First-principles data

When A15 V3Au ([110] axis strained uniaxially by +1%) is calculated with HSE06, the density of states within about 0.2 eV of the Fermi level is 0.596 states/eV per atom. We ran TPSS on ScTa4Fe5 (P4/mmm, No. 123) and found that its density of states within about 0.2 eV of the Fermi level is 0.664 states/eV per atom, its spin polarisation near the Fermi level is 66.68 % and its largest spin moment on one atom is 1.309 μB. We ran LDA on L10 AuCu (P4/mmm) (-1.5% biaxial strain in the (100) plane) and found that its density of states within about 0.2 eV of the Fermi level is 0.303 states/eV per atom and its mean Fermi velocity is 10.99 10⁵ m/s. When VHg (P21/m, No. 11) is calculated with PBEsol (remark: doubtful), the density of states within about 0.2 eV of the Fermi level is 1.038 states/eV per atom. We ran LDA on Mg6ZnAl (P4/mmm, No. 123) and found that its density of states within about 0.2 eV of the Fermi level is 0.392 states/eV per atom. We ran optB88-vdW on Zr3Se2Te4 (P-3m1) and found that its density of states within about 0.2 eV of the Fermi level is 0.295 states/eV per atom, its shear modulus (Hill average) is 18.97 GPa, its Young's modulus (Hill average) is 46.73 GPa, its elastic constant C11 is 82.17 GPa, its elastic constant C12 is 17.73 GPa and its elastic constant C13 is 11.62 GPa. We ran LDA on AgMnS2 (P63/mmc, No. 194) and found that its density of states within about 0.2 eV of the Fermi level is 0.379 states/eV per atom, its spin polarisation near the Fermi level is -63.43 % and its largest spin moment on one atom is 1.944 μB. When Sc3Rh2Pt (P4/mmm) (-3% biaxial strain in the (001) plane) is calculated with PBEsol (remark: doubtful: the k-mesh, or the interpolation on it, may be too coarse), the density of states within about 0.2 eV of the Fermi level is 0.405 states/eV per atom, the energy relative to the unstrained cell is 19.14 meV/atom and the mean in-plane stress, positive in tension is -4.172 GPa. We ran HSE06 on Ta3TiW2Pt2 (I4mm, No. 107) and found that its density of states within about 0.2 eV of the Fermi level is 0.584 states/eV per atom. We ran r²SCAN+D3(BJ) on Al4S3Se2Te (Cm, No. 8) and found that its density of states within about 0.2 eV of the Fermi level is 0.106 states/eV per atom. When CdAsP (C2, No. 5) is calculated with HSE06, the density of states within about 0.2 eV of the Fermi level is 0.234 states/eV per atom. When Mg5Y3 (I4/mmm, No. 139) is calculated with HSE06, the density of states within about 0.2 eV of the Fermi level is 0.524 states/eV per atom. When MoFe5 (P-62m, No. 189) is calculated with PBEsol+SOC, the density of states within about 0.2 eV of the Fermi level is 1.122 states/eV per atom, the largest spin moment on one atom is 0.617 μB and the largest orbital moment on one atom, in size is 0.026 μB. When Au6InSn (Cmmm, No. 65) (+0.75% shear, axes [100] and [010]) is calculated with PBEsol, the density of states within about 0.2 eV of the Fermi level is 0.362 states/eV per atom, the energy relative to the unstrained cell is 0.065 meV/atom and the shear stress is 0.162 GPa. We ran r²SCAN+D4 on HgI (Pm-3m, No. 221) (at p = 0.5 GPa) and found that its density of states within about 0.2 eV of the Fermi level is 0.327 states/eV per atom, its mean Fermi velocity is 8.657 10⁵ m/s and its enthalpy relative to the I4/mmm structure is 278.2 meV/atom. We ran r2SCAN on TiCo2PdSi4 (Pm, No. 6) and found that its density of states within about 0.2 eV of the Fermi level is 0.431 states/eV per atom. When PdPt3In4 (Im-3m) (+1.5% uniaxial strain along [110], other dimensions held) is calculated with HSE06, the density of states within about 0.2 eV of the Fermi level is 0.294 states/eV per atom, the energy relative to the unstrained cell is 2.576 meV/atom and the uniaxial stress, positive in tension is 2.986 GPa. When Hf2Ir3Ni3 (Pmmm, No. 47) (+1.5% (010) biaxial strain) is calculated with MS-PBEl, the density of states within about 0.2 eV of the Fermi level is 0.835 states/eV per atom. When V7Co (I4/mmm, No. 139) is calculated with PBEsol, the density of states within about 0.2 eV of the Fermi level is 0.880 states/eV per atom, the shear modulus (Hill average) is 70.27 GPa, the Young's modulus (Hill average) is 189.8 GPa, the elastic constant C11 is 296.4 GPa, the elastic constant C12 is 191.5 GPa and the elastic constant C13 is 146.0 GPa. When Ta6FeP2 (P-62m, No. 189) (+2.25% shear, axes [1-100] and [11-20]) is calculated with HSE12s+SOC, the density of states within about 0.2 eV of the Fermi level is 0.551 states/eV per atom, the energy relative to the unstrained cell is 2.563 meV/atom and the shear stress is 2.466 GPa. We ran r2SCAN on CaPb3 (Pm-3m) (-3% biaxial strain in the (001) plane) (remark: doubtful) and found that its density of states within about 0.2 eV of the Fermi level is 0.432 states/eV per atom and its mean Fermi velocity is 5.747 10⁵ m/s. When InAl4N2Sb3 (R3m, No. 160) is calculated with HLE17, the density of states within about 0.2 eV of the Fermi level is 0.179 states/eV per atom. We ran r2SCAN on FeZn6 (Fm-3m, No. 225) and found that its density of states within about 0.2 eV of the Fermi level is 0.279 states/eV per atom and its spin polarisation near the Fermi level is 22.53 %. We ran LDA on LaIrAg (Imma, No. 74) and found that its density of states within about 0.2 eV of the Fermi level is 0.486 states/eV per atom.